crystal, space group, system, method, remark, result
"Si(100)-(2×1), with one OH and one H on each dimer, and every OH on the same side of the row", -, "C atom (in a molecule with no bond to the surface; bonded to 2 O and C) of intact adsorbed EtCOOH, coverage 0.85 per nm²", PBEsol ΔSCF on r2SCAN+rVV10 geometries, "not checked against measurements; the surface is metastable, as it has a lower form; at best metastable, as a reacted form is lower; less sure, as electrons probably drifted into a level that the hole pulls down", C 1s XPS binding-energy shift relative to C bonded to 2 O and C in propionic acid vapor -1.53 eV
"bare, distorted (100) surface of cubic TaN", -, "C atom (bonded to N and 3 C; one of 2 alike) of intact adsorbed W(NtBu)2(NMe2)2, θ = 0.65 nm⁻²", RPBE ΔSCF on r2SCAN+rVV10 geometries, "not checked against measurements; the thin slab distorts; the surface is metastable, as it has a lower form; the slab is probably too thin, so it may be 0.4 eV off; at best metastable, as a reacted form is lower; a bond of the surface opens; the hole is probably overscreened in this small cell; a charge-transfer final state, so the main line may lie higher", "core-level C 1s binding-energy shift (relative to C bonded to N and 3 C in gaseous W(NtBu)2(NMe2)2, after adding the adsorbate-free surface's work function) -0.91 eV"
hydroxylated monoclinic HfO2 (-111) facet with 2.3 terminal OH and 2.3 μ-OH groups per nm², -, "C atom (in C8H20N2OTa; bonded to 3 H and C; C-C 1.53 Å; one of 3 alike) of the adsorbed product of the step O-Ta(NtBu)(NEt2)2* + H2O → O-Ta(NtBu)(NEt2)(OH)* + HNEt2 (earlier: Ta(NtBu)(NEt2)3 binds at O-H and loses NEt2 as HNEt2), θ = 0.76 nm⁻²", PBEsol ΔSCF on r2SCAN+rVV10 geometries, not checked against measurements; the product may have lower forms, "core-level C 1s binding-energy shift (relative to C bonded to 3 H and C in gaseous Ta(NtBu)(NEt2)3, C-C 1.53 Å) -0.24 eV"
bare AlN(10-10), -, "C atom (in C12H10Co2O6; bonded to O and Co, and to N of the surface; one of 2 alike) of reacted dicobalt hexacarbonyl tert-butylacetylene (rearranged), coverage 0.59 per nm²", r2SCAN ΔSCF on r2SCAN+rVV10 geometries, "not checked against measurements; other products may be lower; less sure, as electrons probably drifted into a level that the hole pulls down", "core-level C 1s binding-energy shift (relative to C bonded to O and Co in gaseous CCTBA, a mean over 6 such atoms) -1.24 eV; final-state (screening) part of the C 1s shift (relative to C bonded to O and Co in gaseous CCTBA, a mean over 6 such atoms) -1.82 eV"
C, Fd-3m, "Os on C's site, charge 0, atom: C with 3 C at 1.51 Å and 1 Os at 1.83 Å, 1.8 Å from the defect", r2SCAN ΔSCF, such values missed their lab check; one k-point can split like atoms by about 0.3 eV, "C 1s core-level shift (CLS) referenced to the ideal bulk crystal -1.15 eV; C 1s BE shift due to initial-state effects, relative to the perfect lattice -0.95 eV; final-state relaxation contribution to the C 1s BE shift from the perfect-lattice value -0.20 eV"
amorphous Ta2O5 surface at a coverage of 4.7 OH per nm², -, "C atom (in C9H24N3Zr; bonded to 2 H, N and C; one of 3 alike) of the adsorbed product of the step O-H* + Zr(NEtMe)4 → O-Zr(NEtMe)3* + HNEtMe, θ = 0.79 nm⁻²", PBEsol ΔSCF on r2SCAN+rVV10 geometries, "not checked against measurements; one small patch, and a learned potential made the glass; the surface is metastable, as it has a lower form; the product may have lower forms", "C 1s BE shift vs. the C bonded to C, N and 2 H in tetrakis(ethylmethylamino)zirconium vapour -0.75 eV"
Ru(0001) with 1 ML of H in fcc sites, -, "C atom (in C8H23N2Si; bonded to 2 H, N and C; C-N 1.46 Å, C-C 1.52 Å; one of 2 alike) of reacted SiH2(NEt2)2 (turned into C8H23N2Si (with H from the slab, on Ru)), θ = 0.63 nm⁻²", PBEsol ΔSCF on r2SCAN+rVV10 geometries, not checked against measurements; other products may be lower; the hole is probably overscreened in this small cell, "core-level C 1s binding-energy shift (relative to C bonded to 2 H, N and C in gaseous SiH2(NEt2)2, after adding the adsorbate-free surface's work function) -0.24 eV"
clean Ag(111), -, "C atom (in C2H6Al; bonded to 3 H and Al; one of 2 alike) of the adsorbed product of the step AlMe3 → AlMe2* + Me*, θ = 0.87 nm⁻²", PBEsol ΔSCF on r2SCAN+rVV10 geometries, not checked against measurements; the product may have lower forms, ΔBE(C 1s) vs. C bonded to 3 H and Al in AlMe3(g) (adsorbate-free surface work function added) -1.70 eV
clean Al(111), -, "C atom (bonded to 2 F, and to 2 Al of the surface) of intact adsorbed CF2, θ = 0.91 nm⁻²", r2SCAN ΔSCF on r2SCAN+rVV10 geometries, "not checked against measurements; at best metastable, as a reacted form is lower", "C 1s BE shift from C with 2 bonded F neighbors in CF2 vapor (WF of the adsorbate-free surface added) -8.11 eV; initial-state C 1s binding energy shift (vs. C bound to 2 F in gaseous CF2, work function of the adsorbate-free surface added) -2.19 eV; final-state (FS) term of the C 1s CLS (ref. C bound to 2 F in CF2 gas, adsorbate-free surface WF added) -5.92 eV"
nitrided SiO2 on the polar faces of 4H-SiC, -, C atom (bonded to 1 O at 1.47 Å and 3 Si at 1.93 to 1.98 Å; 2.5 Å from the defect's centre; 0.6 Å into the 4H-SiC from the interface at the C face (000-1) of 4H-SiC) at interstitial H (charge +1; 2.3 Å into the 4H-SiC from the interface at the C face (000-1) of 4H-SiC) in a stack, PBEsol ΔSCF on HSE06 geometries, atoms' shifts narrowly missed their lab check; one small model of the interface; not converged with the cell's size, change in the same atom's C 1s binding energy on introducing the defect 0.59 eV; initial-state contribution to the C 1s core-level shift relative to the same atom without the defect 0.61 eV
amorphous SiO2 surface at a coverage of 4.1 OH per nm², -, "C atom (in C2H8NSi; bonded to 2 H, N and C) of the adsorbed product of the step O-SiH2(NEt2)* → O-SiH2(NHEt)* + CH2=CH2 (earlier: SiH2(NEt2)2 binds at O-H and loses NEt2 as HNEt2), θ = 0.69 nm⁻²", r2SCAN ΔSCF on r2SCAN+rVV10 geometries, "not checked against measurements; one small patch, and a learned potential made the glass; the surface is metastable, as it has a lower form; the product may have lower forms", "C 1s BE shift vs. the C bonded to C, N and 2 H in bis(diethylamino)silane vapour 0.38 eV; initial-state part of the C 1s shift (relative to C bonded to 2 H, N and C in gaseous SiH2(NEt2)2) 0.89 eV; final-state (screening) part of the C 1s shift (relative to C bonded to 2 H, N and C in gaseous SiH2(NEt2)2) -0.51 eV"
"bare, unpassivated (001) surface of the C54 polymorph of TiSi2", -, "C atom (bonded to 3 H and B, and to Ti of the surface; one of 2 alike) of intact adsorbed BMe3, θ = 0.64 nm⁻²", r2SCAN ΔSCF on r2SCAN+rVV10 geometries, "not checked against measurements; the thin slab distorts; the surface is metastable, as it has a lower form; a bond of the surface opens", "core-level C 1s binding-energy shift (relative to C bonded to 3 H and B in gaseous BMe3, after adding the adsorbate-free surface's work function) -1.79 eV; initial-state part of the C 1s shift (relative to C bonded to 3 H and B in gaseous BMe3, after adding the adsorbate-free surface's work function) 0.93 eV; final-state (screening) part of the C 1s shift (relative to C bonded to 3 H and B in gaseous BMe3, after adding the adsorbate-free surface's work function) -2.72 eV"
bare (110) surface of rutile TiO2, -, "C atom (in C2H5; bonded to 2 H and C, and to Ti of the surface) of the adsorbed product of the step ZnEt2 → ZnEt* + Et*, θ = 0.87 nm⁻²", HSE06 ΔSCF on r2SCAN+rVV10 geometries, not checked against measurements; the product may have lower forms, C 1s binding energy shift vs. C bonded to 3 H and C in gas-phase DEZ -1.53 eV
clean Co(0001), -, "C atom (bonded to 2 H and 2 C; one of 2 alike) of intact adsorbed BuOH, θ = 1.19 nm⁻²", RPBE ΔSCF on r2SCAN+rVV10 geometries, not checked against measurements; the hole is probably overscreened in this small cell, "core-level C 1s binding-energy shift (relative to C bonded to 2 H and 2 C in gaseous BuOH, a mean over 2 such atoms, after adding the adsorbate-free surface's work function) -0.61 eV"
"O-terminated TiN(111) (1 ML of O on the sites of the next N layer, with H on one third of the O atoms)", -, "C atom (in C2H6Al; bonded to 3 H and Al; C-Al 1.99 Å) of the adsorbed product of the step O-H* + AlMe3 → O-AlMe2* + CH4, θ = 1.08 nm⁻²", PBEsol ΔSCF on r2SCAN+rVV10 geometries, not checked against measurements; an idealized termination; the product may have lower forms; the hole is probably overscreened in this small cell, ΔBE(C 1s) vs. C bonded to 3 H and Al in AlMe3(g) (adsorbate-free surface work function added) -1.91 eV
(-111)-oriented monoclinic ZrO2 after surface hydroxylation (4.5 × 10¹⁴ OH/cm² in bridging sites), -, "C atom (bonded to 3 H and C; one of 2 alike) of intact adsorbed ZnEt2, θ = 0.75 nm⁻²", PBEsol ΔSCF on r2SCAN+rVV10 geometries, not checked against measurements; a bond of the surface opens, C 1s binding energy shift vs. C bonded to 3 H and C in gas-phase DEZ -1.43 eV
clean W(110), -, "C atom (bonded to 3 H and C; one of 2 alike) of intact adsorbed AlMe2(OiPr), θ = 0.88 nm⁻²", PBEsol ΔSCF on r2SCAN+rVV10 geometries, "not checked against measurements; at best metastable, as a reacted form is lower", "core-level C 1s binding-energy shift (relative to C bonded to 3 H and C in gaseous AlMe2(OiPr), after adding the adsorbate-free surface's work function) -0.66 eV"
clean Pt(111), -, "C atom (in C6H14NSi; bonded to H, N and 2 C; one of 2 alike) of reacted SiH3(NiPr2) (split into C6H14NSi (on Pt) and 3 × H (on Pt)), θ = 0.94 nm⁻²", RPBE ΔSCF on r2SCAN+rVV10 geometries, "not checked against measurements; other products may be lower; a charge-transfer final state, so the main line may lie higher", "core-level C 1s binding-energy shift (relative to C bonded to H, N and 2 C in gaseous SiH3(NiPr2), after adding the adsorbate-free surface's work function) -0.06 eV"
clean CoSi2(111) surface with Si–Co–Si trilayer termination, -, "C atom (bonded to N and 2 C; one of 2 alike) of intact adsorbed benzotriazole, θ = 0.91 nm⁻²", r2SCAN ΔSCF on r2SCAN+rVV10 geometries, not checked against measurements, "core-level C 1s binding-energy shift (relative to C bonded to N and 2 C in gaseous benzotriazole, a mean over 2 such atoms, after adding the adsorbate-free surface's work function) -0.11 eV; initial-state part of the C 1s shift (relative to C bonded to N and 2 C in gaseous benzotriazole, a mean over 2 such atoms, after adding the adsorbate-free surface's work function) 2.27 eV; final-state (screening) part of the C 1s shift (relative to C bonded to N and 2 C in gaseous benzotriazole, a mean over 2 such atoms, after adding the adsorbate-free surface's work function) -2.38 eV"
bare amorphous InGaZnO4, -, "C atom (bonded to H and 2 C; one of 3 alike) of adsorbed InCp (with a ligand detached from its metal), coverage 0.86 per nm²", HSE06 ΔSCF on r2SCAN+rVV10 geometries, "not checked against measurements; one small patch, and a learned potential made the glass; partly dissociated, with a bond stretched by over 18%", "core-level C 1s binding-energy shift (relative to C bonded to H, 2 C and In in gaseous InCp) 0.00 eV"
β-Si3N4(0001) slab terminated by 6.0 NH2 and 6.0 NH per square nanometer of surface, -, "C atom (in a molecule with no bond to the surface; bonded to 3 H and C; one of 6 alike) of intact adsorbed W(NtBu)2(NMe2)2, θ = 0.67 nm⁻²", HSE06 ΔSCF on r2SCAN+rVV10 geometries, not checked against measurements, core-level C 1s binding-energy shift (relative to C bonded to 3 H and C in gaseous W(NtBu)2(NMe2)2) -0.77 eV
Ge(100)-(2×1):H with H–Ge–Ge–H dimers, -, "C atom (in C4H13N2Si; bonded to 3 H and N; one of 4 alike) of the adsorbed product of the step Ge-H* + SiH(NMe2)3 → Ge-SiH(NMe2)2* + HNMe2, θ = 0.78 nm⁻²", r2SCAN ΔSCF on r2SCAN+rVV10 geometries, not checked against measurements; the product may have lower forms, chemical shift ΔEb of the C 1s core level relative to C with 3 H and one N as bonded neighbours in an isolated HSi(NMe2)3 molecule -1.12 eV; initial-state contribution to the C 1s core-level shift relative to C bonded to 3 H and N in gas-phase SiH(NMe2)3 0.58 eV; ΔBE_FS(C 1s) vs. C bonded to 3 H and N in gas-phase HSi(NMe2)3 -1.70 eV
amorphous HfO2 layer between (001)-oriented Ti3AlC electrodes, -, C atom (bonded to 5 Ti at 2.04 to 2.10 Å; 2.1 Å from the defect's centre; 1.9 Å into the electrode from the electrode's outer plane) at a Ti vacancy (in the electrode's outer plane) in a stack, LAK ΔSCF on r2SCAN geometries, atoms' shifts narrowly missed their lab check; one small model of the interface; the stack's own moments are left out, change in the same atom's C 1s binding energy on introducing the defect -0.40 eV
"Ir(111), with a quarter layer of O in fcc hollows (2×2)", -, "C atom (bonded to H and 2 C, and to Ir of the surface; one of 3 alike) of intact adsorbed CpH, coverage 0.98 per nm²", r2SCAN ΔSCF on r2SCAN+rVV10 geometries, not checked against measurements; a bond of the surface opens, "core-level C 1s binding-energy shift (relative to C bonded to H and 2 C in gaseous CpH, a mean over 3 such atoms, after adding the adsorbate-free surface's work function) -0.74 eV; initial-state part of the C 1s shift (relative to C bonded to H and 2 C in gaseous CpH, a mean over 3 such atoms, after adding the adsorbate-free surface's work function) 2.22 eV; final-state (screening) part of the C 1s shift (relative to C bonded to H and 2 C in gaseous CpH, a mean over 3 such atoms, after adding the adsorbate-free surface's work function) -2.96 eV"